Computed values

Within r2SCAN, Sn<sub>2</sub>Ti<sub>3</sub>V<sub>3</sub> (space group Pmm2) is found to have a number of electrons in occupied 3d states per Ti atom of 3.0, a DOS-weighted average of E − E<sub>F</sub> over occupied Ti 3d states of -1.43 eV, a number of electrons in occupied 3d states per V atom of 3.9, a DOS-weighted average of E − E<sub>F</sub> over occupied V 3d states of -1.47 eV, a number of electrons in occupied 5s states per Sn atom of 1.3 and a DOS-weighted average of E − E<sub>F</sub> over occupied Sn 5s states of -8.48 eV.
Within r2SCAN, Sc<sub>2</sub>Th (space group R-3m) is found to have a Th-6d N(E<sub>F</sub>) per eV per Th atom of 0.80, a Th-5f N(E<sub>F</sub>) per eV per Th atom of 0.41 and a Sc-3d N(E<sub>F</sub>) per eV per Sc atom of 1.15.
Br<sub>2</sub>ClNaSr (space group Cmcm) was studied in r2SCAN+rVV10 shifted to the HSE06 gap, where its index of refraction for a-polarized light (589 nm) equals 1.80, its refractive index n<sub>b</sub> at 589 nm equals 1.77 and its index of refraction for c-polarized light (589 nm) equals 1.80.
Within r2SCAN, Au<sub>4</sub>GaLa<sub>2</sub>Si<sub>3</sub> (space group P-4m2) is found to have an ε″ (interband, 0.5 eV) of 43, an ε″ (interband, 0.75 eV) of 26, an ε″ (interband, 1 eV) of 20, an ε″ (interband, 1.25 eV) of 14, an ε″ (interband, 1.5 eV) of 13 and an ε″ (interband, 2 eV) of 18.
Within r2SCAN, CoGa<sub>4</sub>Ru<sub>2</sub>Y (space group R-3m) is found to have a bulk modulus B of 125 GPa.
Within r2SCAN, xenotime HoO<sub>4</sub>P is found to have an electron effective mass in the ab plane of 1.4 m0 and an effective mass of electrons along the crystallographic c axis of 1.9 m0.
B<sub>2</sub>MgO<sub>6</sub>Po (space group R-3) was studied in r2SCAN, where its O quadrupolar coupling magnitude equals 4.35 MHz and its highest-frequency O NQR line equals 1.21 MHz.
Experimentally, CuF2 (P21/c) has a formation enthalpy of -539 kJ/mol (298 K). CuF<sub>2</sub> (space group C2/m) was studied in r2SCAN+U, where its heat of formation equals -1.9 eV per atom.
Within r2SCAN+rVV10, C<sub>26</sub>H<sub>22</sub>N<sub>6</sub> (space group P-1) is found to have a nearest-neighbour bond length d(C–H) of 1.08 angstrom, a nearest-neighbour bond length d(C–N) of 1.32 angstrom, a shortest N–N bond length of 1.35 angstrom and a shortest C–C bond length of 1.39 angstrom.
C<sub>4</sub>GaZr<sub>6</sub> (space group Cmcm) was studied in r2SCAN, where its heat of formation equals -0.9 eV per atom.
Within r2SCAN shifted to the HSE06 gap, Ca2LaPaO6 (space group R3) is found to have a photon energy hν at the 1 per micron onset of direct absorption of 5.49 eV, a calculated E<sub>onset</sub> − E<sub>g</sub> of 0.08 eV, a photon energy hν at the 10 per micron onset of direct absorption of 6.08 eV, an α at 589 nm (direct transitions only) of 0.00 per μm and a maximum theoretical PV efficiency for a 0.5-micrometer-thick absorber (direct absorption only) of 0.0 %.
CrFeMn<sub>2</sub> (space group P4/mmm) was studied in r2SCAN, where its EFG tensor eigenvalue V<sub>zz</sub> for Cr equals 3.33 ×10²¹ V/m², its asymmetry parameter of the electric field gradient at Cr equals 0.00, its Cr quadrupolar coupling magnitude equals 12.1 MHz, its highest-frequency Cr NQR line equals 6.04 MHz, its EFG tensor eigenvalue V<sub>zz</sub> for Mn equals -2.86 ×10²¹ V/m² and its asymmetry parameter of the electric field gradient at Mn equals 0.92.
Within r2SCAN, BeRu<sub>2</sub>Ta (space group Fm-3m) is found to have a real relative permittivity (n² − k²) at 633 nm of 16 and an imaginary part of the dielectric function at 633 nm of 18.
O<sub>9</sub>Rb<sub>2</sub>Si<sub>3</sub>U (space group P6<sub>3</sub>/m) was studied in HSE06, where its calculated energy band gap equals 3.5 eV.
Within r2SCAN+rVV10, GaIrSe<sub>3</sub> (space group P2<sub>1</sub>/m) is found to have a stiffness matrix element C<sub>11</sub> of 107 GPa, a stiffness matrix element C<sub>12</sub> of 37.4 GPa, a stiffness matrix element C<sub>13</sub> of 19.2 GPa, a stiffness matrix element C<sub>22</sub> of 144 GPa, a stiffness matrix element C<sub>23</sub> of 15.5 GPa and a stiffness matrix element C<sub>33</sub> of 35.8 GPa.
C<sub>8</sub>H<sub>8</sub>O<sub>3</sub> (space group P-1) was studied in r2SCAN+rVV10, where its heat of formation equals -0.4 eV per atom.
Within r2SCAN, Cr<sub>3</sub>Mo<sub>5</sub> (space group Cmmm) is found to have a perceptual lightness L* of 82, a CIELAB a* (+ red, − green) of 0.00, a b* value of 1 and a CIE 1976 a,b chroma of 1.
Within r2SCAN, LuRuGa2 (space group P21/m) is found to have a Lu-5d N(E<sub>F</sub>) per eV per Lu atom of 0.36, a Lu-4f N(E<sub>F</sub>) per eV per Lu atom of 0.004, a Ru-4d N(E<sub>F</sub>) per eV per Ru atom of 0.69, a Ga-4s N(E<sub>F</sub>) per eV per Ga atom of 0.032 and a Ga-4p N(E<sub>F</sub>) per eV per Ga atom of 0.25.
Ruddlesden-Popper Fe<sub>2</sub>O<sub>6</sub>Sr<sub>3</sub> (space group I4/mmm) was studied in r2SCAN+U shifted to the HSE06 gap, where its photon energy hν at the 1 per micron onset of direct absorption equals 3.91 eV, its calculated E<sub>onset</sub> − E<sub>g</sub> equals 0.63 eV, its photon energy hν at the 10 per micron onset of direct absorption equals 4.08 eV, its α at 589 nm (direct transitions only) equals 0.00 per μm and its maximum theoretical PV efficiency for a 0.5-micrometer-thick absorber (direct absorption only) equals 0.2 %.
Ca3Au4In2Ga2 (space group P-3m1) was studied in r2SCAN, where its maximum ρλ over the transport axes equals 18.6 ×10⁻¹⁶ Ω m².
MgNiSi (space group Pnma) was studied in HSE06, where its calculated energy band gap equals 0.0 eV.
AgF<sub>4</sub>Fr<sub>2</sub> (space group Cmce) was studied in r2SCAN, where its heat of formation equals -2.3 eV per atom.
Sc3AuN (space group Imma) was studied in r2SCAN, where its average Bader charge of Sc equals 1.61 e, its average Bader charge of Au equals -2.81 e and its average Bader charge of N equals -2.01 e.
IrNiTiZn (space group F-43m) was studied in r2SCAN, where its average Bader charge of Ti equals 1.53 e, its average Bader charge of Ni equals -0.32 e, its average Bader charge of Ir equals -1.51 e and its average Bader charge of Zn equals 0.31 e.
Within r2SCAN, tetragonal PtNiBa2N (space group P4/mmm, no. 123) is found to have an average Bader volume per Ba atom of 24.6 Å3, an average Bader volume per Ni atom of 17.6 Å3, an average Bader volume per Pt atom of 33.0 Å3 and an average Bader volume per N atom of 13.7 Å3.
F<sub>8</sub>In<sub>2</sub>KW (space group C2/m) was studied in r2SCAN+U, where its V/N equals 17 A^3/atom.
Within r2SCAN, Cu<sub>3</sub>Ni<sub>2</sub>Ti<sub>3</sub> (space group P-62m) is found to have a perceptual lightness L* of 78, a CIELAB a* (+ red, − green) of 3, a b* value of -1 and a CIE 1976 a,b chroma of 3.
Within r2SCAN+rVV10, La<sub>5</sub>NSb<sub>2</sub>Se (space group P4/mmm) is found to have a number of electrons in occupied 5p states per Sb atom of 3.7, a DOS-weighted average of E − E<sub>F</sub> over occupied Sb 5p states of -2.68 eV, a number of electrons in occupied 2p states per N atom of 3.8, a DOS-weighted average of E − E<sub>F</sub> over occupied N 2p states of -3.10 eV, a number of electrons in occupied 4p states per Se atom of 4.5 and a DOS-weighted average of E − E<sub>F</sub> over occupied Se 4p states of -4.13 eV.
Within r2SCAN+U+rVV10, C4H8CrO5 (space group C2/c) is found to have a V/N of 9 A^3/atom.
Within HSE06, Sr<sub>2</sub>GaCmO<sub>5</sub> (space group Fmmm) is found to have a calculated smallest direct gap of 4.65 eV and a calculated electronic band gap E<sub>g</sub> with SOC included of 4.30 eV.
SrZrBi (space group P4/nmm) was studied in r2SCAN+rVV10, where its calculated electronic band gap E<sub>g</sub> with SOC included equals 0.00 eV.
Within r2SCAN, PtS<sub>2</sub>SeY<sub>4</sub> (space group P2/m) (remark: metallic, and in good metals electrons carry most of the heat) is found to have a bulk/shear modulus ratio of 1.84, a P-wave velocity V<sub>P</sub> of 4.68 km/s, a shear sound velocity of 2.63 km/s, a v<sub>m</sub> of 2.93 km/s, a T<sub>Debye</sub> of 307 K and a minimum lattice thermal conductivity of 0.69 W m⁻¹ K⁻¹.